First-principles data

hydroxylated (101) face of α-cristobalite SiO2 with 4.9 OH nm⁻² present as single silanols, band of the rock of CH3 bonded to Si (the highest in wavenumber of 3 such; 3 modes per cell) at the reacting site after the step Hf-O-H* + SiMe3(NMe2) → Hf-O-SiMe3* + HNMe2 (earlier: HfCl4 binds at O-H and loses Cl as HCl, then H2O replaces the grafted group's Cl with OH, releasing HCl (three times)), simulation cell of 1.6 nm² by PBEsol (remark: such values missed their lab check in r2SCAN+rVV10; another conformer than in r2SCAN+rVV10; the product may have lower forms) → ω_harm (intensity-weighted mean) 828 cm^-1
hydroxylated m-HfO2(-111) (2.3 terminal OH and 2.3 μ-OH per nm²), band of the Hf-O stretch of OH bonded to Hf and Zn (one mode per cell) at the reacting site after the step O-H* + ZnEt2 → O-ZnEt* + C2H6, simulation cell of 1.3 nm² by rev-vdW-DF2 (remark: such values missed their lab check in r2SCAN+rVV10; the product may have lower forms) → harmonic frequency ω 460 cm^-1
zinc-blende GaP (F-43m), P on Ga's site, charge +1, Td symmetry, local vibrational mode: the 2nd highest of 2, 3-fold degenerate, in a phonon gap by RPBE at r²SCAN's lattice (remark: its lab check passed, but had no case like this; the cell may be too small) → ω_harm (64-site cell, 1 k-point) 281 cm^-1
clean Ru(0001) surface, band of the C-O stretch of CO bonded to Ru (one mode per cell) at the reacting site after the step Ni(CO)4 → Ni(CO)3* + CO*, simulation cell of 1.0 nm² by r²SCAN+rVV10 (remark: such values missed their lab check in r2SCAN+rVV10; the product may have lower forms) → harmonic frequency ω 2027 cm^-1
β-Si3N4(0001) with 6.0 OH/nm² and 6.0 NH/nm², gain peak (mostly the antisymmetric N-C stretch of CH3 bonded to N) in the infrared difference spectrum (after less before, reacting groups only, field normal to the surface, 20 cm-1 line width) of the step O-H* + Hf(NMe2)4 → O-Hf(NMe2)3* + HNMe2, simulation cell of 1.5 nm² by r²SCAN+rVV10 (remark: such values missed their lab check in r2SCAN+rVV10; the product may have lower forms) → harmonic frequency ω 1172 cm^-1
hydroxylated (0001) surface of α-Al2O3 at a bridging OH coverage of 15.3 nm⁻², band of the O-H stretch of hydrogen-bonded OH bonded to two Al (the 3rd highest in wavenumber of 4 such; one mode per cell) at the reacting site after the step O-H* + (O)2HfCl2* → (O)3HfCl* + HCl (earlier: HfCl4 binds at O-H and loses Cl as HCl, then the grafted group loses Cl as HCl to another O-H), simulation cell of 1.4 nm² by r²SCAN+rVV10 (remark: such values missed their lab check in r2SCAN+rVV10; the product may have lower forms) → harmonic frequency ω 3723 cm^-1, harmonic frequency of the deuterated isotopologue (D replacing H) 2711 cm^-1
OH-functionalized Si(111) surface with one group bonded to each top-layer Si, band of the rock of CH3 bonded to Si (the 3rd highest in wavenumber of 3 such; one mode per cell) at the reacting site after the step O-H* + SiMe3(NMe2) → O-SiMe3* + HNMe2, simulation cell of 1.2 nm² by rev-vdW-DF2 (remark: an idealized termination; the product may have lower forms) → harmonic frequency ω 669 cm^-1
wurtzite GaN (P63mc), Fe on Ga's site next to interstitial Be, charge 0, Cs symmetry, further mode above the host's phonon bands: the highest of 2, largest on an N with 1 Fe and 3 Ga as neighbours by r2SCAN → harmonic frequency ω 869 cm^-1